Ru2Al3 (I4/mmm), 0.2 at.% excess Ru
functional: r²SCAN + transition-state theory with r²SCAN vibrations
remark: this method missed its lab check on diffusion in compounds; a lower path may exist; uses lower magnetic states in which it wasn't relaxed
activation energy for net-transport (non-tracer) diffusion of Al along the c axis at 300 °C: 3.72 eV
lg D of Al parallel to c at 100 °C, mass-transport diffusivity rather than tracer diffusivity, D in cm² s⁻¹: -51.1
lg D of Al parallel to c at 300 °C, mass-transport diffusivity rather than tracer diffusivity, D in cm² s⁻¹: -33.6
lg D of Al parallel to c at 400 °C, mass-transport diffusivity rather than tracer diffusivity, D in cm² s⁻¹: -28.7
c-axis diffusion prefactor D_0 for net mass transport of Al (non-tracer): 0.1 cm²/s
activation volume of the non-tracer, net-transport diffusivity of Al in the [001] direction: 1.01 atomic volumes

intermetallic AuAl (P2_1/m), 0.2 at.% excess Au, cell with β = 92°
functional: RPBE + transition-state theory with r²SCAN vibrations
remark: the same calculation in r2SCAN missed its lab check on diffusion in compounds; a lower path may exist
Arrhenius activation energy at 300 °C of the net-transport (not tracer) diffusivity of Al (across (100)): 0.93 eV
log10 of the net-transport (not tracer) diffusivity of Al in cm²/s at 100 °C (across (100)): -15.2
log10 of the net-transport (not tracer) diffusivity of Al in cm²/s at 300 °C (across (100)): -10.7
log10 of the net-transport (not tracer) diffusivity of Al in cm²/s at 400 °C (across (100)): -9.5

intermetallic Mo3Al (Pm-3n), stoichiometric crystal
functional: PBEsol + transition-state theory with r²SCAN vibrations
remark: the same calculation in r2SCAN missed its lab check on diffusion in compounds; a lower path may exist
activation energy for net-transport (not tracer) diffusion of Al at 300 °C: 7.21 eV
log₁₀(D / cm² s⁻¹) for net Al transport at 100 °C (non-tracer): -94.6
log₁₀(D / cm² s⁻¹) for net Al transport at 300 °C (non-tracer): -60.6
log₁₀(D / cm² s⁻¹) for net Al transport at 400 °C (non-tracer): -51.2

intermetallic CuAl (C2/m), stoichiometric crystal, cell with β = 125°
functional: PBEsol + transition-state theory with r²SCAN vibrations
remark: the same calculation in r2SCAN missed its lab check on diffusion in compounds; leaves out a mechanism that could be faster; a lower path may exist
activation energy for net-transport (not tracer) diffusion of Al along the a axis at 300 °C: 1.93 eV
log10 D_Al (cm²/s) at 100 °C, ∥ a, net transport, not tracer: -26.6
log10 D_Al (cm²/s) at 300 °C, ∥ a, net transport, not tracer: -17.6
log10 D_Al (cm²/s) at 400 °C, ∥ a, net transport, not tracer: -15.0

intermetallic Al3V (I4/mmm), 0.2 at.% excess Al, D022 structure
functional: RPBE + transition-state theory with r²SCAN vibrations
remark: the same calculation in r2SCAN missed its lab check on diffusion in compounds; a lower path may exist
activation energy for net-transport (non-tracer) diffusion of Al along the c axis at 300 °C: 3.10 eV
lg D of Al parallel to c at 100 °C, mass-transport diffusivity rather than tracer diffusivity, D in cm² s⁻¹: -41.5
lg D of Al parallel to c at 300 °C, mass-transport diffusivity rather than tracer diffusivity, D in cm² s⁻¹: -26.9
lg D of Al parallel to c at 400 °C, mass-transport diffusivity rather than tracer diffusivity, D in cm² s⁻¹: -22.8

intermetallic Al3Y (P6_3/mmc), 0.2 at.% excess Al
functional: RPBE + transition-state theory with r²SCAN vibrations
remark: the same calculation in r2SCAN missed its lab check on diffusion in compounds; a lower path may exist
in-plane (basal) diffusion activation energy Q of Al at 300 °C (net atomic transport, not tracer): 2.79 eV
common logarithm of the basal-plane net-transport diffusivity (not the tracer value) of aluminum in cm²/s at 100 °C: -37.5
common logarithm of the basal-plane net-transport diffusivity (not the tracer value) of aluminum in cm²/s at 300 °C: -24.3
common logarithm of the basal-plane net-transport diffusivity (not the tracer value) of aluminum in cm²/s at 400 °C: -20.7

Pt2Al3 (P-3m1), 0.2 at.% excess Pt
functional: PBEsol + transition-state theory with r²SCAN vibrations
remark: the same calculation in r2SCAN missed its lab check on diffusion in compounds; a lower path may exist
in-plane (basal) diffusion activation energy Q of Al at 300 °C (net atomic transport, not tracer): 2.12 eV
common logarithm of the basal-plane net-transport diffusivity (not the tracer value) of aluminum in cm²/s at 100 °C: -31.8
common logarithm of the basal-plane net-transport diffusivity (not the tracer value) of aluminum in cm²/s at 300 °C: -21.8
common logarithm of the basal-plane net-transport diffusivity (not the tracer value) of aluminum in cm²/s at 400 °C: -19.0

PtAl (P213), 0.2 at.% excess Pt
functional: PBEsol + transition-state theory with r²SCAN vibrations
remark: the same calculation in r2SCAN missed its lab check on diffusion in compounds; a lower path may exist
activation energy for net-transport (not tracer) diffusion of Al at 300 °C: 2.12 eV
log₁₀(D / cm² s⁻¹) for net Al transport at 100 °C (non-tracer): -31.2
log₁₀(D / cm² s⁻¹) for net Al transport at 300 °C (non-tracer): -21.3
log₁₀(D / cm² s⁻¹) for net Al transport at 400 °C (non-tracer): -18.5

intermetallic Al2Sc (Fd-3m), stoichiometric crystal
functional: r²SCAN + transition-state theory with r²SCAN vibrations
remark: this method missed its lab check on diffusion in compounds; a lower path may exist
activation energy for net-transport (not tracer) diffusion of Al at 300 °C: 2.23 eV
log₁₀(D / cm² s⁻¹) for net Al transport at 100 °C (non-tracer): -31.3
log₁₀(D / cm² s⁻¹) for net Al transport at 300 °C (non-tracer): -20.8
log₁₀(D / cm² s⁻¹) for net Al transport at 400 °C (non-tracer): -17.9
D_0 of Al for net transport (not tracer diffusion): 0.07 cm²/s
diffusion activation volume of Al, net mass transport rather than tracer: 0.66 atomic volumes